zinc metasilicate in R32, no. 155, uniaxial [0001] strain of +1.2%; LDA; strain energy 1.567 meV/atom; axial stress under uniaxial loading (tensile positive) 4.811 GPa